Calculated properties

According to PBE, Ru2PtNi [C2/m] has a mean distance from the Ru site to its 12 nearest neighbours of 2.679 Å.